DFT results

Task: estimate the DFT-PBEsol result for Ta substituting for Cu at the Σ5 (310)[001] symmetric tilt grain boundary in fcc Cu (one Ta atom per 0.20 nm² of boundary, pulled along its normal at 0 K with the lateral lattice held, 40-site bicrystal 3.6 Å across at its narrowest with boundaries 12 Å apart, strain counted from the clean bicrystal's length, tension positive).
Answer: normal stress σn (ε = 0%) -1.4 GPa, normal stress σn (ε = 3%) 4.6 GPa, normal stress σn (ε = 6%) 9.9 GPa, normal stress σn (ε = 9%) 14.1 GPa, normal stress σn (ε = 12%) 17.3 GPa and normal stress σn (ε = 15%) 19.8 GPa